| compound | space group | functional | remark | density of states within about 0.2 eV of the Fermi energy [states/eV per atom] | spin polarisation in the vicinity of the Fermi level [%] | largest local spin magnetic moment μ_spin [Bohr magnetons] |
|---|---|---|---|---|---|---|
| Br1 Cs2 I5 V1 | I4mm | DFT-PBEsol | doubtful: it relaxed to a cell whose proportions differ from the given one's by over 8% | 0.853 | 87.94 | 1.219 |